Crystal	Symmetry	Functional	Computed band-gap energy [eV]
Li$_{3}$CePu$_{2}$Se$_{6}$	C2/m	hybrid DFT (HSE06)	2.5
YMnW$_{2}$O$_{8}$	P$\bar{1}$	hybrid DFT (HSE06)	0.9
YPt$_{2}$Au	I$\bar{4}$m2	DFT (r2SCAN)	0.0
In$_{2}$Se$_{5}$	C2/c	hybrid DFT (HSE06)	1.8